Calculated properties

When hexagonal Bi$_{2}$NiLa$_{6}$ (space group P$\bar{6}$2m) is calculated with r2SCAN+rVV10, the net spin magnetic moment including spin–orbit interaction is 1.11 μB per formula unit.
When monoclinic Au$_{2}$Ba$_{8}$O (space group C2/m) is calculated with r2SCAN+rVV10, the net spin magnetic moment including spin–orbit interaction is 1.49 μB per formula unit.
We ran DFT-r2SCAN on tetragonal Sn$_{2}$Sc$_{2}$Y$_{2}$N (space group I4/mmm) and found that its net spin magnetic moment including spin–orbit interaction is 0.93 μB per formula unit.
When orthorhombic Eu$_{3}$SbO$_{7}$ (space group Cmcm) is calculated with DFT-r2SCAN, the net spin magnetic moment including spin–orbit interaction is 17.93 μB per formula unit.
We ran DFT-r2SCAN on orthorhombic Ga$_{2}$Ca$_{6}$Sb (space group Immm) and found that its net spin magnetic moment including spin–orbit interaction is 1.13 μB per formula unit.
When monoclinic Pu$_{3}$AcTl$_{2}$O$_{12}$ (space group C2/m) is calculated with r2SCAN+U, the net spin magnetic moment including spin–orbit interaction is 0.97 μB per formula unit.
When Ta5V5Si6 (space group Amm2) is calculated with DFT-r2SCAN, the net spin magnetic moment including spin–orbit interaction is 1.62 μB per formula unit.
We ran r2SCAN+rVV10 on La8Sb3As3 (space group C2) and found that its net spin magnetic moment including spin–orbit interaction is 1.72 μB per formula unit.
We ran r2SCAN+rVV10 on orthorhombic BiY$_{4}$As$_{2}$ (space group Cmcm) and found that its net spin magnetic moment including spin–orbit interaction is 0.34 μB per formula unit.
When tetragonal Bi$_{2}$YLa$_{3}$ (space group P$\bar{4}$m2) is calculated with r2SCAN+rVV10, the net spin magnetic moment including spin–orbit interaction is 0.64 μB per formula unit.
When hexagonal Sn$_{2}$NiLa$_{6}$ (space group P$\bar{6}$2m) is calculated with DFT-r2SCAN, the net spin magnetic moment including spin–orbit interaction is 2.03 μB per formula unit.
We ran r2SCAN+rVV10 on Ba4SbP2 (space group I-42d) and found that its net spin magnetic moment including spin–orbit interaction is 0.00 μB per formula unit.
We ran DFT-r2SCAN on cubic AuCa$_{6}$Sr$_{2}$ (space group Fm$\bar{3}$m) and found that its net spin magnetic moment including spin–orbit interaction is 0.97 μB per formula unit.
When monoclinic Pa$_{3}$Cs$_{4}$Si$_{4}$O$_{17}$ (space group C2/m) is calculated with DFT-r2SCAN, the net spin magnetic moment including spin–orbit interaction is 0.84 μB per formula unit.
We ran DFT-r2SCAN on TiTa3Ru4 (space group Pmmm) and found that its net spin magnetic moment including spin–orbit interaction is 1.18 μB per formula unit.
When orthorhombic Ir$_{3}$Rh$_{2}$Fe$_{3}$ (space group Pmmm) is calculated with DFT-r2SCAN, the net spin magnetic moment including spin–orbit interaction is 3.28 μB per formula unit.